When a substrate-free HfO2 film 5 cation layers thick, cut parallel to the (111) plane of the non-polar Pbcn crystal (4.9 × 5.7 × 5.2 Å cell setting, +1.5% equibiaxial strain, adsorbate-free) is calculated with r2SCAN+rVV10 (remark: not checked against measurements), the average Bader charge per cation in cation layer 1 from each surface, both sides averaged is 2.61 e, the average Bader charge per cation in cation layer 2 from each surface, both sides averaged is 2.67 e and the average Bader charge per cation in cation layer 3 from each surface, both sides averaged is 2.67 e.
We ran r2SCAN+rVV10 on an unsupported 8-cation-layer (110) slab cleaved from ferroelectric o-ZrO2 (Pca21) (polar along c, each face carrying 3 × 2 F in place of 3 O per 37 Å²) (remark: not checked against measurements; it may have no barrier to the lower form; only metastable) and found that its average cation Bader charge in cation layer 1 (counted from the surface with the higher vacuum level) is 2.76 e, its average cation Bader charge in cation layer 2 (counted from the surface with the higher vacuum level) is 2.71 e, its average cation Bader charge in cation layer 3 (counted from the surface with the higher vacuum level) is 2.69 e, its average cation Bader charge in cation layer 4 (counted from the surface with the higher vacuum level) is 2.68 e, its average cation Bader charge in cation layer 5 (counted from the surface with the higher vacuum level) is 2.68 e and its average cation Bader charge in cation layer 6 (counted from the surface with the higher vacuum level) is 2.69 e.
When a free-standing (100) film of 8 cation layers cut from tetragonal (P42/nmc) Hf0.5Zr0.5O2 (indexed on a 3.6 × 3.6 × 5.2 Å cell, Hf and Zr in alternate planes, with 5 H2O taken up on each face per 37 Å² cell) is calculated with r2SCAN+rVV10 (remark: not checked against measurements; some molecules are loosely bound and turn easily; sensitive to the arrangement of H), the average cation Bader charge in cation layer 1 (counted from the surface with the higher vacuum level) is 2.66 e, the average cation Bader charge in cation layer 2 (counted from the surface with the higher vacuum level) is 2.69 e, the average cation Bader charge in cation layer 3 (counted from the surface with the higher vacuum level) is 2.68 e, the average cation Bader charge in cation layer 4 (counted from the surface with the higher vacuum level) is 2.68 e, the average cation Bader charge in cation layer 5 (counted from the surface with the higher vacuum level) is 2.68 e and the average cation Bader charge in cation layer 6 (counted from the surface with the higher vacuum level) is 2.67 e.
We ran r2SCAN+rVV10 on a free-standing (101) film of 5 cation layers cut from rutile (P42/mnm) TiO2 (bare) (remark: not checked against measurements) and found that its average Bader charge per cation in cation layer 1 from each surface, both sides averaged is 2.29 e, its average Bader charge per cation in cation layer 2 from each surface, both sides averaged is 2.36 e and its average Bader charge per cation in cation layer 3 from each surface, both sides averaged is 2.36 e.